According to HSE06, Na2NiZnO4 (P2/m) (-1.2% uniaxial strain along [100]) has a strain energy E<sub>s</sub> of 0.954 meV per atom and a stress along the uniaxial loading direction (positive for tension) of -2.551 GPa.